| crystal | symmetry | case | functional | remark | a_iso(¹¹⁹Sn) [MHz] | axial hyperfine parameter b(¹¹⁹Sn) in A∥ = a + 2b [MHz] |
|---|---|---|---|---|---|---|
| rutile SnO2 | P42/mnm | N on O's site, charge +1, spin 1, about Cs symmetry, nucleus: Sn with 6 O at 2.05 to 2.10 Å, 4.83 Å from the atom with the most spin | DD-PBE0 on HSE06 geometries | this charge is never the stable one; the isotropic part lacks core polarization | 19.2 | -0.50 |